First-principles data

DFT (r2SCAN) predicts that Ag2HgSnSTe3 (Cm) has an E_f of -0.20 eV/atom.
rVV10 predicts that LiO8 (lithium oxide) (P-1) has an E_f of -0.44 eV/atom.
BEEF-vdW gives Al3InN3As (P3m1) an E_f of -0.49 eV/atom.
DFT (PBEsol) gives intermetallic Pt8Pd3Au (C2/m) an E_f of -0.01 eV/atom.
BLYP gives YCaNO (P4/mmm) an E_f of -2.65 eV/atom.
r2SCAN+rVV10 gives In2Te5(I) (Cc) an E_f of -0.30 eV/atom. As measured, In2Te5 (phase not stated) has a formation enthalpy of -175.3 kJ/mol (298.15 K).
DFT (LDA) gives Ge2TiF8 (C2/m) (remark: doubtful: it relaxed to a cell whose proportions differ from the given one's by over 8%) an E_f of -2.96 eV/atom.
PET-OMAD-S (machine-learned potential) gives Sc2AlN3 (Pmmm) an E_f of -1.75 eV/atom.
PET-MAD-S 1.6 (machine-learned potential) predicts that intermetallic MgAgCu (P4/nmm) has an E_f of -0.08 eV/atom.
DFT (LDA) gives intermetallic Y2PtCu (P4/mmm) an E_f of -0.73 eV/atom.
optB86b-vdW gives KGeO6I (P312) an E_f of -1.27 eV/atom.
MS1 gives TlTeS (P1) an E_f of -0.15 eV/atom.
BEEF-vdW gives NaAlTe2 (sodium aluminum telluride) (P-3m1) an E_f of -0.61 eV/atom.
hybrid DFT (HSE06) gives Pb2ZnSn2S5 (lead zinc tin sulfide) (R-3m) (remark: doubtful: it includes the strain energy of another functional's geometry) an E_f of -0.45 eV/atom.
SCAN predicts that In4As3Sb (R3m) (remark: doubtful: it includes the strain energy of another functional's geometry) has an E_f of -0.27 eV/atom.
hybrid DFT (HSE06) gives Pb6S5Se (P-3m1) an E_f of -0.57 eV/atom.
rVV10 gives intermetallic Ti2ZrNi (P4/mmm) an E_f of -0.18 eV/atom.
r2SCAN+SOC gives Ga6P2AsSb3 (P3m1) an E_f of -0.30 eV/atom.
DFT (PBEsol) predicts that ordered CuIn0.5Al0.5SSe (P1) has an E_f of -0.59 eV/atom.
DFT (PBEsol) gives RbCdYBr5Cl (P1) an E_f of -1.71 eV/atom.
DFT (PBEsol) predicts that Ba8P4SO (C2/m) has an E_f of -1.34 eV/atom.
r2SCAN+rVV10 predicts that ZnPb2SSe2 (P-3m1) has an E_f of -0.62 eV/atom.
SevenNet-l3i5 (machine-learned potential) predicts that Sn2TaNbO7 (tin tantalum niobium oxide) (Cm) has an E_f of -2.13 eV/atom.
r2SCAN+D4 predicts that Cd3Al2Te6 (R3) (remark: doubtful: it includes the strain energy of another functional's geometry) has an E_f of -0.52 eV/atom.
r2SCAN+D4 gives Hg5STe4 (R3m) (remark: doubtful: it includes the strain energy of another functional's geometry) an E_f of -0.17 eV/atom.
DFT (PBEsol) gives intermetallic TiZr2Ru (I4/mmm) an E_f of -0.30 eV/atom.
DFT (PBEsol) predicts that AgMg2InO4 (silver magnesium indium oxide) (I-42m) has an E_f of -1.73 eV/atom.
DFT (LDA) gives Cd2Zn2SSe3 (Amm2) (remark: doubtful: it includes the strain energy of another functional's geometry) an E_f of -0.61 eV/atom.
DFT (r2SCAN) predicts that ordered Hf0.5Ti0.5NbGe (I4mm) has an E_f of -0.63 eV/atom.
SevenNet-0 (machine-learned potential) predicts that ordered In0.25Ga0.5Al0.25Sb0.5As0.5 (Cm) has an E_f of -0.23 eV/atom.
WC gives ordered KSn0.5Ge0.5Br3 (R3) (remark: doubtful: it includes the strain energy of another functional's geometry) an E_f of -1.22 eV/atom.
DFT (PBEsol) gives ordered Hf1.5Zr0.5OS (P3m1) an E_f of -1.88 eV/atom.